{"formula": "BeZnSn₂As₄", "sg": "I4̄, No. 82", "xc": "r2SCAN meta-GGA", "remark": "signs depend on the cell's orientation", "d14 coefficient [pC/N]": -1.6, "d15 coefficient [pC/N]": 0.3, "d31 coefficient [pC/N]": 0.3, "d36 coefficient [pC/N]": -1.3}
{"formula": "defect chalcopyrite CdIn2Se4", "sg": "I-4", "xc": "r²SCAN+rVV10 and r²SCAN", "remark": "signs depend on the cell's orientation", "d14 coefficient [pC/N]": 9.4, "d15 coefficient [pC/N]": 0.6, "d31 coefficient [pC/N]": 0.5, "d36 coefficient [pC/N]": 11.5}